First-principles data

formula  space group  case  functional  result
ScInTe2  R3m  neutral indium vacancy (V_In), simulation box of 28 atoms  r²SCAN  avg. 1NN radial relaxation around the defect (+ outward, − inward) 0.001 Å; largest displacement magnitude among host-lattice atoms 0.095 Å
Ba2NiB2O6(100)  C2/m  12.3 Å thick  HSE  EA 0.9 eV